According to r2SCAN, vanadium diffusion via vacancies in Mo3Si in #223 (on Mo's site, paired with a vacancy of Mo) has a net Bader charge of the V atom in the transition state of 0.70 e, a magnetic moment of V at the transition state of 0.14 Bohr magnetons, a relaxation volume at the saddle point of -4.4 Å^3, a d_min(V-Si) at the TS of 2.40 Å and a d_min(V-Mo) at the TS of 2.41 Å.

According to r2SCAN, interstitial vanadium diffusion in WN in #221 has a net Bader charge of the V atom in the transition state of 1.45 e, a magnetic moment of V at the transition state of 0.94 Bohr magnetons, a relaxation volume at the saddle point of 14.1 Å^3 and a d_min(V-N) at the TS of 1.77 Å.

According to r2SCAN on r2SCAN+rVV10 geometries, a V atom (in Cl2HOV; bonded to O and 2 Cl, and to 2 O of the surface) of the adsorbed product of the step O-VCl3* + H2O + H2O → O-VCl2(OH)* + HCl + H2O (earlier: VCl4 binds at O-H and loses Cl as HCl) on (101) surface of α-cristobalite SiO2 with a single-silanol density of 4.9 nm⁻² (coverage 0.61 per nm²) (remark: the product may have lower forms) has a ground-state partial charge on V from Bader analysis of 2.02 e and a ground-state μ_spin(V) of 0.99 Bohr magnetons.

According to r2SCAN, vanadium incorporated on the aluminum sublattice in PtAl2 in #225 has a V Bader charge of 1.17 e, a V magnetic moment of 2.04 Bohr magnetons, a relaxation volume of 0.9 Å^3, a shortest vanadium-platinum distance of 2.56 Å and a shortest vanadium-aluminum distance of 2.96 Å.